{"formula": "CrGeWO6", "sg": "P42nm", "case": "at 600 K", "xc": "r2SCAN+U", "a-axis phonon thermal conductivity κph [W m-1 K-1]": 11, "κ_lat (b axis) [W m-1 K-1]": 11, "LTC along the c-axis [W m-1 K-1]": 11}
{"formula": "AsBiSe", "sg": "Pnma, orthorhombic", "case": "at 600 K", "xc": "r2SCAN+rVV10", "lattice thermal conductivity κL [W m-1 K-1]": 1.2, "monoisotopic lattice thermal conductivity [W m-1 K-1]": 1.2, "lattice thermal conductivity at a grain size of 100 nm [W m-1 K-1]": 0.98, "thermal diffusivity due to phonons [mm²/s]": 0.76, "isochoric heat capacity Cv [MJ/(m³ K)]": 1.55, "anharmonic linewidth/frequency (heat-capacity-weighted, %)": 4.1}
{"formula": "Ba2MnO6Zr", "sg": "Fm-3m, cubic", "case": "at 300 K", "xc": "r2SCAN+U", "lattice thermal conductivity κL [W m-1 K-1]": 11, "monoisotopic lattice thermal conductivity [W m-1 K-1]": 11, "lattice thermal conductivity at a grain size of 100 nm [W m-1 K-1]": 6.3, "thermal diffusivity due to phonons [mm²/s]": 4.3, "isochoric heat capacity Cv [MJ/(m³ K)]": 2.54, "anharmonic linewidth/frequency (heat-capacity-weighted, %)": 1.5}
{"formula": "half-Heusler PdSnZr", "case": "at 600 K", "xc": "DFT (r2SCAN)", "lattice thermal conductivity κL [W m-1 K-1]": 7.3, "monoisotopic lattice thermal conductivity [W m-1 K-1]": 7.6, "lattice thermal conductivity at a grain size of 100 nm [W m-1 K-1]": 5.0, "thermal diffusivity due to phonons [mm²/s]": 3.8, "isochoric heat capacity Cv [MJ/(m³ K)]": 1.91, "anharmonic linewidth/frequency (heat-capacity-weighted, %)": 0.90}
{"formula": "HfMoO4", "sg": "C2/m, monoclinic", "case": "at 300 K", "xc": "r2SCAN+U", "lattice thermal conductivity κL [W m-1 K-1]": 25, "monoisotopic lattice thermal conductivity [W m-1 K-1]": 25, "lattice thermal conductivity at a grain size of 100 nm [W m-1 K-1]": 14, "thermal diffusivity due to phonons [mm²/s]": 9.5, "isochoric heat capacity Cv [MJ/(m³ K)]": 2.61, "anharmonic linewidth/frequency (heat-capacity-weighted, %)": 1.3}
{"formula": "GeSn3", "sg": "P-4m2, tetragonal", "case": "at 600 K", "xc": "DFT (r2SCAN)", "remark": "metallic, and in good metals electrons carry most of the heat; by PBEsol + spin-orbit coupling, their part is 32 W/(m K) at 300 K; the lattice part leaves out scattering by electrons, so may be too high", "a-axis phonon thermal conductivity κph [W m-1 K-1]": 8.4, "κ_lat (b axis) [W m-1 K-1]": 8.4, "LTC along the c-axis [W m-1 K-1]": 7.4}
{"formula": "Al5Co2", "sg": "P63/mmc, hexagonal", "case": "at 300 K", "xc": "DFT (r2SCAN)", "remark": "metallic, and in good metals electrons carry most of the heat; the lattice part leaves out scattering by electrons, so may be too high", "a-axis phonon thermal conductivity κph [W m-1 K-1]": 6.9, "κ_lat (b axis) [W m-1 K-1]": 6.9, "LTC along the c-axis [W m-1 K-1]": 8.9}
{"formula": "Mg2MnWO6", "sg": "R3", "case": "at 600 K", "xc": "r2SCAN+U", "a-axis phonon thermal conductivity κph [W m-1 K-1]": 3.1, "κ_lat (b axis) [W m-1 K-1]": 3.1, "LTC along the c-axis [W m-1 K-1]": 2.9}
{"formula": "MgNiO6Ti2", "sg": "R3, rhombohedral", "case": "at 300 K", "xc": "r2SCAN+U", "a-axis phonon thermal conductivity κph [W m-1 K-1]": 11, "κ_lat (b axis) [W m-1 K-1]": 11, "LTC along the c-axis [W m-1 K-1]": 11}
{"formula": "AlCaFO4Si", "sg": "C2/c, monoclinic", "case": "at 300 K", "xc": "DFT (r2SCAN)", "lattice thermal conductivity κL [W m-1 K-1]": 7.6, "monoisotopic lattice thermal conductivity [W m-1 K-1]": 7.6, "lattice thermal conductivity at a grain size of 100 nm [W m-1 K-1]": 5.5, "thermal diffusivity due to phonons [mm²/s]": 2.9, "isochoric heat capacity Cv [MJ/(m³ K)]": 2.60, "anharmonic linewidth/frequency (heat-capacity-weighted, %)": 1.8}
{"formula": "3R-gallium selenide", "case": "at 300 K", "xc": "r2SCAN+rVV10", "lattice thermal conductivity κL [W m-1 K-1]": 18, "monoisotopic lattice thermal conductivity [W m-1 K-1]": 19, "lattice thermal conductivity at a grain size of 100 nm [W m-1 K-1]": 8.1, "thermal diffusivity due to phonons [mm²/s]": 11, "isochoric heat capacity Cv [MJ/(m³ K)]": 1.59, "anharmonic linewidth/frequency (heat-capacity-weighted, %)": 0.69, "lab value": "GaSe (phase not stated): thermal conductivity 9 W/(m K) (in the basal plane)"}
{"formula": "leiteite zinc metaarsenite", "case": "at 300 K", "xc": "r2SCAN+rVV10", "a-axis phonon thermal conductivity κph [W m-1 K-1]": 4.5, "κ_lat (b axis) [W m-1 K-1]": 4.0, "LTC along the c-axis [W m-1 K-1]": 1.7}
{"formula": "cobalt digermanide (CoGe2)", "sg": "Cmce, orthorhombic", "case": "at 600 K", "xc": "DFT (r2SCAN)", "remark": "metallic, and in good metals electrons carry most of the heat; by r2SCAN, their part is 40 W/(m K) at 300 K; the lattice part leaves out scattering by electrons, so may be too high", "a-axis phonon thermal conductivity κph [W m-1 K-1]": 2.5, "κ_lat (b axis) [W m-1 K-1]": 3.5, "LTC along the c-axis [W m-1 K-1]": 3.5}
{"formula": "monoclinic gadolinium tungstate", "case": "at 300 K", "xc": "DFT (r2SCAN)", "lattice thermal conductivity κL [W m-1 K-1]": 1.9, "monoisotopic lattice thermal conductivity [W m-1 K-1]": 1.9, "lattice thermal conductivity at a grain size of 100 nm [W m-1 K-1]": 1.6, "thermal diffusivity due to phonons [mm²/s]": 0.87, "isochoric heat capacity Cv [MJ/(m³ K)]": 2.22, "anharmonic linewidth/frequency (heat-capacity-weighted, %)": 2.7}
{"formula": "delafossite CuLaO2", "sg": "R-3m, rhombohedral", "case": "at 300 K", "xc": "DFT (r2SCAN)", "a-axis phonon thermal conductivity κph [W m-1 K-1]": 12, "κ_lat (b axis) [W m-1 K-1]": 12, "LTC along the c-axis [W m-1 K-1]": 19}
{"formula": "Mn7SiO12", "sg": "I41/acd", "case": "at 600 K", "xc": "r2SCAN+U", "a-axis phonon thermal conductivity κph [W m-1 K-1]": 2.1, "κ_lat (b axis) [W m-1 K-1]": 2.1, "LTC along the c-axis [W m-1 K-1]": 2.4}